Computed values

DFT-r2SCAN predicts that Ti2LuCsO6 (Amm2, orthorhombic) has a cell parameter a of 7.673 Å, a unit-cell edge length b of 5.692 Å, a c lattice constant of 5.842 Å, a crystal density of 6.503 g/cc, an avg. NN distance rNN of 2.003 Å and a distance from cesium to the closest atom in its first coordination shell of 2.846 Å.

SevenNet-l3i5 (machine-learned potential) predicts that ZrHfCN (P2_1/m, monoclinic) has a volume per atom of 12.4 Å^3/atom.

DFT (LDA) gives SnS2 (Fd-3m, cubic) ((001) in-plane biaxial strain of +2.25%) a calculated Eg of 0.91 eV. Experimentally, SnS2 (P-3m1) has a band gap of 2.1 eV (n-type).

DFT-PBEsol predicts that Al5As4Sb (R3m, rhombohedral) (-0.8% uniaxial strain parallel to [0001]) has an average Poisson strain of 0.177 %.

DFT-r2SCAN predicts that rutile (TiO2) ((001) in-plane biaxial strain of +1%) has a lowest zone-center optical phonon frequency (negative if imaginary) of 25.52 1/cm, a one-third of the trace of the high-frequency dielectric tensor of 6.952 and a directionally averaged long-wavelength refractive index of 2.637. Experiment gives unstrained TiO2 (rutile, P42/mnm) an electronic permittivity of 7.3 (square of refractive index) and a refractive index of 2.903 (at 589 nm, higher of two principal indices).

DFT-PBE predicts that CuSbOS (R3m, rhombohedral) has an enthalpy of formation of -0.52 eV/atom.

DFT-PBE gives Al6P5As (R3, rhombohedral) a volume per atom of 21.3 Å^3/atom.

DFT-PBEsol predicts that MoP (P6_3/mmc, hexagonal) (initialized in the P63mc phase) has an enthalpy of formation of -0.71 eV/atom.

DFT-r2SCAN gives WHf3O8 (Pmmm, orthorhombic) (remark: doubtful: the average over energy may be far from the value at the Fermi level itself, and can even change the other way) a density of states N(E) averaged over approximately EF ± 0.4 eV of 0.390 states/eV per atom.

PET-OMAD-S+D3(BJ) (machine-learned potential) gives ZnHg2CdS4 (Amm2, orthorhombic) ((100) in-plane biaxial strain of +3%) a volume per atom of 23.4 Å^3/atom.

PET-OMAD-S (machine-learned potential) predicts that MoWSi2C4 (P3m1, trigonal) ((0001) in-plane biaxial strain of +0.5%) has a strain energy of 0.664 meV atom⁻¹ and an average in-plane stress (tensile positive) of 1.867 GPa.

DFT-r2SCAN predicts that Zn4InGaO7 (P63/mmc) (remark: doubtful: it includes the strain energy of another functional's geometry) has an enthalpy of formation of -1.74 eV/atom.